Simulation summary

compound; system; functional; remark; core-level Ni 2p3/2 binding energy (from the Fermi level, calibrated to one measured line) [eV]
uncovered (111) face of nickel; "surface Ni atom (bonded to 9 Ni, and to Ti of the adsorbate; level with the adsorbate-free surface's top heavy atom; one of 2 alike) beside the adsorbed product of the step Ti(NMe2)4 → Ti(NMe2)3* + NMe2*, coverage 1.20 per nm²"; RPBE ΔSCF on r2SCAN+rVV10 geometries; "its lab check passed, but had no case like this; its calibration, in a metal, may not carry over; the product may have lower forms; about the mean of a spin-split line"; 851.81